{"compound": "(101)-oriented alpha-cristobalite SiO2 with 4.9 Q3 Si-OH surface sites per nm²", "system": "band of the rock of CH3 bonded to N (the 2nd highest in wavenumber of 3 such; 2 modes per cell) at the reacting site after the step O-Mo(NMe2)3* → O-MoH(NMe2)2* + MeN=CH2 (earlier: Mo(NMe2)4 binds at O-H and loses NMe2 as HNMe2), 1.6 nm² surface cell", "method": "DFT-PBEsol", "remark": "such values missed their lab check in r2SCAN+rVV10; the product may have lower forms", "intensity-weighted mean harmonic frequency [1/cm]": 1083}